| compound | case | functional | remark | shortest Co-Co bond distance [Å] | longest Co–Co bond [Å] | r(Co_surf–Si_ads) [Å] | r(Co_surf–I_ads) [Å] |
|---|---|---|---|---|---|---|---|
| clean Co(0001) surface | surface Co atom (bonded to 9 Co, and to Si and I of the adsorbate; 0.1 Å above the adsorbate-free surface's top heavy atom; one of 2 alike) beside reacted SiI4 (split into Si (on Co) and 4 × I (on Co)), θ = 1.19 nm⁻² | r²SCAN+rVV10 | other products may be lower | 2.45 | 2.50 | 2.34 | 2.74 |